DFT results

c-indium(III) oxide, pair made of a Zn-for-In substitution and a N-for-O substitution, charge +1, spin 1/2, on the In site with 6 O at a mean 2.19 Å, about C1 symmetry, nucleus: In with 5 O at 2.09 to 2.19 Å, 3.44 Å from the atom with the most spin | DD-PBE0 on HSE06 geometries | quadrupole coupling eQVzz/h of ¹¹⁵In: 299 MHz | net spin on the atom (in its Voronoi cell): 0.001 electrons